First-principles data

When HfFe5 [F-43m, no. 216] (-1% equibiaxial strain in (001)) is calculated with HSE06, the computed electronic band gap is 0.0 eV.

We ran r2SCAN on CdSbSe2Cl [C2/m, no. 12] and found that its computed electronic band gap is 1.5 eV.

We ran optB88-vdW on CuTa2Sb3 [P-4m2, no. 115] and found that its computed electronic band gap is 0.0 eV.

When HRhS2 [Pmn21, no. 31] is calculated with HSE06+D3(BJ), the computed electronic band gap is 1.4 eV.

We ran HISS on Pb2HfSnO6 [Fm-3m, no. 225] and found that its computed electronic band gap is 4.3 eV.

We ran HSE12 on Y2Sc3GaN6 [P4mm] (at 5 GPa) and found that its computed electronic band gap is 1.5 eV.

We ran r2SCAN on NbWB2 [P-1, no. 2] and found that its computed electronic band gap is 0.0 eV.

We ran r2SCAN on YHfPt6 [P4/mmm, no. 123] and found that its computed electronic band gap is 0.0 eV.